Simulation summary

Within rev-vdW-DF2, inward C diffusion at stepped Rh(211) (C coverage 1.4 atoms/nm², from the most stable surface site to the most stable subsurface site up to 2.15 Å deep) (remark: this method missed its lab check) is found to have a zero-point-exclusive overall barrier height of 1.54 eV, a zero-point energy correction to the barrier of 0 eV and a pre-exponential factor at 300 °C of 5.7e+12 s⁻¹.